DFT results

| Formula | Symmetry | Case | Theory | Result | measured |
|---|---|---|---|---|---|
| Si5C3 | P-43m | - | PET-OMat-S (machine-learned potential) | lowest zone-center optical phonon frequency (negative if imaginary) 260.9 cm^-1 | - |
| Zn2SSe | P3m1 | - | PET-OMAD-S (machine-learned potential) | lowest zone-center optical phonon frequency (negative if imaginary) 60.60 cm^-1 | - |
| RbInTe2 | I4/mcm | - | PET-MAD-S 1.6 (machine-learned potential) | lowest zone-center optical phonon frequency (negative if imaginary) 45.98 cm^-1 | - |
| ZnSiN2 | P3m1 | - | revPBE | lowest zone-center optical phonon frequency (negative if imaginary) 157.8 cm^-1 | - |
| Cd3ZnSe4 | Pm | - | r2SCAN meta-GGA | lowest zone-center optical phonon frequency (negative if imaginary) 32.89 cm^-1 | - |
| SbGaN2 | P3m1 | - | DFT-LDA | lowest zone-center optical phonon frequency (negative if imaginary) 69.32 cm^-1 | - |
| InGaO3 | R3c | -3% biaxial strain in the (0001) plane | DFT (PBEsol) | lowest zone-center optical phonon frequency (negative if imaginary) 138.5 cm^-1; mean electronic dielectric constant ε∞ 4.581; zero-frequency electronic refractive index (directional average) 2.140 | - |
| La4P2Te3 | P-6m2 | - | MACE-MPA-0 (machine-learned potential) | lowest zone-center optical phonon frequency (negative if imaginary) -110.3 cm^-1 | - |
| rocksalt MgO | - | -1.2% biaxial strain parallel to (111) | DFT (PBE) | lowest zone-center optical phonon frequency (negative if imaginary) 390.5 cm^-1; mean electronic dielectric constant ε∞ 3.138; zero-frequency electronic refractive index (directional average) 1.772; Δn (ne − no) 0.009 | unstrained MgO (Fm-3m): electronic permittivity 3.01 (single crystal, two-oscillator Lorentz fit, IR reflectance dispersion analysis), refractive index 1.7 (infrared material) |
| InSe | R3m | - | PBE+D3 | lowest zone-center optical phonon frequency (negative if imaginary) 40.73 cm^-1 | - |
| TaNbGe2Si2 | Cm | - | PET-OMAD-S (machine-learned potential) | lowest zone-center optical phonon frequency (negative if imaginary) 138.5 cm^-1 | - |
| GeSiO4 | Cmmm | +2.4% biaxial strain parallel to (001) | DFT (PBEsol) | lowest zone-center optical phonon frequency (negative if imaginary) 187.7 cm^-1; mean electronic dielectric constant ε∞ 3.947 | - |
| Ga2PAs | R3m | - | DFT (PBEsol) | lowest zone-center optical phonon frequency (negative if imaginary) 52.40 cm^-1 | - |
| Cs6S2ICl | P-6m2 | - | SevenNet-l3i5 (machine-learned potential) | lowest zone-center optical phonon frequency (negative if imaginary) -32.91 cm^-1 | - |
| MgAl | R-3m | -3% uniaxial strain along [1-100], other dimensions held | MEAM (force field) | lowest zone-center optical phonon frequency (negative if imaginary) 160.7 cm^-1 | - |
| SiP2O7 | P63/m | - | SevenNet-0 (machine-learned potential) | lowest zone-center optical phonon frequency (negative if imaginary) 89.23 cm^-1 | - |